Calculated properties

Within r²SCAN, glassy InGaTe (atomic ratio In:Ga:Te = 18:8:74) (remark: a learned potential made the glass) is found to have a static relative permittivity of 25.1.
Within r²SCAN, glassy Zn28.8In11Ga5.9O54.2 (remark: a learned potential made the glass) is found to have a static relative permittivity of 13.7.